Within HSE06 with spin-orbit coupling, AsGe2Te2 [R3m, rhombohedral] is found to have a spin splitting at the conduction edge in HSE06 of 14 meV, a linear coefficient of the conduction edge's spin splitting in HSE06 of 0.73 eV Å, a share of Rashba's pattern in the conduction edge's spins in HSE06 of 60 %, a share of the conduction edge's spins on one axis in HSE06 of 85 %, an overall share of the conduction edge's spins on one axis in HSE06 of 47 % and a valley splitting of the valence edge in HSE06 of 0.000 meV.